Simulation summary

According to LAK on r2SCAN+rVV10 geometries, 2H-MoS2:F (P63/mmc, [F] = 7.7×10²⁰ cm⁻³, 2.08% of S sites) (bulk layered material, dopants in the neutral charge state, periodically repeated, pristine-host r2SCAN+rVV10 cell, Cs (m) point symmetry at the dopant site, without SOC) (remark: not checked against measurements; another form is close in energy, and other methods may prefer it) has a calculated mean energy of the majority-spin impurity band in the gap (above the valence band edge) of 0.19 eV, a calculated bottom of the majority-spin impurity band in the gap (above the valence band edge) of 0.15 eV, a calculated top of the majority-spin impurity band in the gap (above the valence band edge) of 0.21 eV, a filling of the majority-spin impurity band in the gap of 100 %, a share on F of the majority-spin impurity band in the gap of 5 % and a share on F's neighbors of the majority-spin impurity band in the gap of 62 %.
At the LAK on r2SCAN geometries level, ZnSe (F-43m) with Ga replacing 3.12% of the Zn atoms (6.9×10²⁰ cm⁻³) (periodically repeated neutral dopants, lattice constants fixed at the undoped r2SCAN values, no SOC) (remark: not checked against measurements; its carriers are neither clearly free nor bound) shows a calculated mean energy of the majority-spin impurity band in the gap (above the valence band edge) of 2.27 eV, a calculated bottom of the majority-spin impurity band in the gap (above the valence band edge) of 1.90 eV, a calculated top of the majority-spin impurity band in the gap (above the valence band edge) of 2.34 eV, a filling of the majority-spin impurity band in the gap of 97 %, a share on Ga of the majority-spin impurity band in the gap of 35 % and a share on Ga's neighbors of the majority-spin impurity band in the gap of 45 %.
According to DFT (r2SCAN), cubic ZnS (F-43m) with In on 3.12% of the Zn sites (8.0×10²⁰ cm⁻³) (periodic array of neutral dopants, at the undoped r2SCAN lattice, no spin-orbit coupling) (remark: not checked against measurements; its carriers are neither clearly free nor bound) has a calculated mean energy of the majority-spin impurity band in the gap (above the valence band edge) of 2.57 eV, a calculated bottom of the majority-spin impurity band in the gap (above the valence band edge) of 2.26 eV, a calculated top of the majority-spin impurity band in the gap (above the valence band edge) of 2.63 eV, a filling of the majority-spin impurity band in the gap of 97 %, a share on In of the majority-spin impurity band in the gap of 44 % and a share on In's neighbors of the majority-spin impurity band in the gap of 43 %.
At the LAK on r2SCAN+rVV10 geometries level, 2H-MoS2:I (P63/mmc, [I] = 3.7×10²⁰ cm⁻³, 1% of S sites) (layered bulk, neutral dopants in a periodic supercell, undoped r2SCAN+rVV10 lattice parameters, without SOC) (remark: not checked against measurements; its carriers are neither clearly free nor bound) shows a calculated mean energy of the majority-spin impurity band in the gap (above the valence band edge) of 0.96 eV, a calculated bottom of the majority-spin impurity band in the gap (above the valence band edge) of 0.89 eV, a calculated top of the majority-spin impurity band in the gap (above the valence band edge) of 1.01 eV, a filling of the majority-spin impurity band in the gap of 50 %, a share on I of the majority-spin impurity band in the gap of 9 % and a share on I's neighbors of the majority-spin impurity band in the gap of 51 %.